Calculated properties

Within PBEsol, VFe4Ga3 (I4/mmm) is found to have a density of states within about 0.4 eV of the Fermi energy of 0.923 states/eV per atom, an electron spin polarization in an energy window around E<sub>F</sub> of -30.34 % and a highest spin magnetic moment among all atomic sites of 0.309 Bohr magnetons.

A Ga<sub>Zn</sub> center (site 1 of 2) in Hg1 Mg1 Te4 Zn2 (I-4) (1 out of 8) was studied in PET-OMat-S+D3(BJ) (machine-learned potential), where its energy of substitution equals 0.53 eV.